PtSn2 (P21/c); DFT-r2SCAN; E_f: -0.42 eV atom⁻¹
RhAl5 (Pmma); DFT-r2SCAN; E_f: -0.40 eV atom⁻¹
Sc4CuAl12 (Im-3m); DFT-r2SCAN; E_f: -0.41 eV atom⁻¹
KPtPaSe3 (Cmcm); r²SCAN+rVV10; E_f: -1.34 eV atom⁻¹